* Pd<sub>2</sub>Sn<sub>3</sub> (No. 194), (10-10) in-plane biaxial strain of -4.5%, no out-of-plane cell relaxation: r²SCAN mean distance to the nearest neighbour 2.652 Å, shortest distance from Sn to its first shell of neighbours 2.619 Å, longest distance from Sn to its first shell of neighbours 3.433 Å
* Zr<sub>4</sub>Ti<sub>4</sub>CuAg<sub>3</sub> (No. 8), (010) in-plane biaxial strain of +3%, no out-of-plane cell relaxation: r²SCAN mean distance to the nearest neighbour 2.854 Å, shortest distance from Zr to its first shell of neighbours 2.972 Å, longest distance from Zr to its first shell of neighbours 3.195 Å